Computed values

Compound & Space group & Case & Functional & Remark & a-axis length [Å] & Mass per unit volume [g cm⁻³] & Average nearest-neighbour interatomic distance [Å] & Shortest Sr–neighbor distance in the first coordination shell [Å] & Maximum first-shell Sr–neighbour separation r$_{max}$ [Å] & Relative volume change [%] \\
\hline
PbSrFeBiO6 & F-43m & at 6 GPa & PBEsol & not the ground state & 8.014 & 8.460 & 2.075 & 2.838 & 2.838 & -4.114 \\